Simulation summary

HSE06 on r²SCAN+rVV10 geometries predicts that a free-standing (101) film of 4 cation layers cut from polar orthorhombic (Pca21) Hf0.5Zr0.5O2 (polar axis c, Hf and Zr in alternate planes, with 1 × (OH⁻ added on the positive face and H⁺ added on the negative face) per 37 Å² cell) (remark: not checked against measurements; sensitive to the arrangement of H) has a vacuum level at the polarization's positive face minus that at its negative face of -0.16 eV and a change in ionisation energy from the bare film (from the bulk band edge, mean of both faces) of -0.10 eV.
PBEsol on r²SCAN+rVV10 geometries predicts that a freestanding (101)-oriented ZrO2 thin film 6 cation layers thick, cut from the ferroelectric orthorhombic Pca2_1 phase (P along [001], double-sided H2O adsorption (3 per face) with 1 H⁺ removed at P+ and re-adsorbed at P−, all per 37 Å² cell) (remark: not checked against measurements; sensitive to the arrangement of H) has a vacuum level at the polarization's positive face minus that at its negative face of 1.15 eV.
PBEsol on r²SCAN+rVV10 geometries predicts that a free-standing (111) film of 5 cation layers cut from rhombohedral (R3) HfO2 (indexed on a 5.1 × 5.1 × 5.1 Å cell, with 1 × (OH⁻ added on the positive face and H⁺ added on the negative face) per 44 Å² cell, faces named by its polarization as cut) (remark: not checked against measurements; the film left that phase as it relaxed, and what it became depends on the search; sensitive to the arrangement of H) has a vacuum level at the polarization's positive face minus that at its negative face of 0.51 eV.